{"formula": "amorphous Hf0.63Si0.31Sr0.06O1.116N0.55", "xc": "r2SCAN+rVV10", "remark": "a learned potential made the glass", "mass per unit volume [g/cm3]": 7.356, "Young modulus [GPa]": 140.096, "mean cationic coordination number ⟨CN⟩": 5.438, "mean nearest-neighbour bond distance [angstrom]": 2.064, "formation energy per atom (E_form) [eV atom⁻¹]": -2.779}
{"formula": "amorphous (SiO2)0.529(Al2O3)0.257(Y2O3)0.213", "xc": "r2SCAN+rVV10", "remark": "a learned potential made the glass", "volumetric mass density [g/cm3]": 3.54}
{"formula": "amorphous Si84Mg16 oxynitride with 69% N", "xc": "r2SCAN+rVV10", "remark": "a learned potential made the glass", "volumetric mass density [g/cm3]": 2.89}
{"formula": "amorphous Ge10Sb29Se61 (at.%)", "xc": "r2SCAN+rVV10", "remark": "a learned potential made the glass", "volumetric mass density [g/cm3]": 4.92}
{"formula": "amorphous Nb78Si15Ti7 oxide", "xc": "r2SCAN+rVV10", "remark": "a learned potential made the glass; the cells have voids", "volumetric mass density [g/cm3]": 3.72}
{"formula": "amorphous Si0.71Ta0.19Ti0.1O1.069N0.684", "xc": "a learned potential", "density (d) [g/cm3]": 3.837, "atomic number density [atoms/nm³]": 74.160, "mean cationic coordination number": 4.260}
{"formula": "amorphous Si57Al38B5 oxide", "xc": "r2SCAN+rVV10", "remark": "a learned potential made the glass", "mass per unit volume [g/cm3]": 2.376, "Young modulus [GPa]": 74.042, "mean cationic coordination number ⟨CN⟩": 4.009, "mean nearest-neighbour bond distance [angstrom]": 1.671, "formation energy per atom (E_form) [eV atom⁻¹]": -2.992}
{"formula": "amorphous Ge34Si10Te16.8Se39.2 (at.%)", "xc": "a learned potential", "density (d) [g/cm3]": 4.463, "atomic number density [atoms/nm³]": 33.642, "mean coordination number ⟨r⟩": 2.897}
{"formula": "amorphous (Al2O3)0.67(Li2O)0.33", "xc": "r2SCAN+rVV10", "remark": "a learned potential made the glass", "mass per unit volume [g/cm3]": 2.745, "Young modulus [GPa]": 117.296, "mean cationic coordination number ⟨CN⟩": 4.156, "mean nearest-neighbour bond distance [angstrom]": 1.847, "formation energy per atom (E_form) [eV atom⁻¹]": -3.011}
{"formula": "amorphous Co57Cr30B13 (at.%)", "xc": "DFT (r2SCAN)", "remark": "a learned potential made the glass", "volumetric mass density [g/cm3]": 7.77}
{"formula": "amorphous Co52Fe34Ta14 (at.%)", "xc": "DFT (r2SCAN)", "remark": "a learned potential made the glass", "mass per unit volume [g/cm3]": 10.189, "mean coordination": 12.645, "mean nearest-neighbour bond distance [angstrom]": 2.599, "formation energy per atom (E_form) [eV atom⁻¹]": 0.060}
{"formula": "amorphous Si0.49Y0.3Al0.21O1.313N0.288", "xc": "r2SCAN+rVV10", "remark": "a learned potential made the glass", "volumetric mass density [g/cm3]": 3.57}